First-principles data

Crystal	Symmetry	Method	Remark	Energy of mixing from In5As3SO2 and In5P3SO2 in the Pmm2 structure [meV/atom]
In5As2PSO2	Pmm2	PBE0-1/3	doubtful: it includes the strain energy of another functional's geometry	7.162